CoNi3Cu2 (space group Pmn21), (100) surface, 7.4 Å film / DFT (PBEsol) / density of electronic states g(E) within roughly 0.2 eV on either side of the Fermi level: 1.204 states/eV per atom / spin polarization around the Fermi energy: -69.22 % / highest spin magnetic moment among all atomic sites: 1.935 μB